DFT results

Crystal; Symmetry; Method; Magnetization M [μB per atom]
YCu4O8Cl; I4/mmm, No. 139; r2SCAN meta-GGA; 0.1
InSeCl; R3m, No. 160; r²SCAN+rVV10; 0.0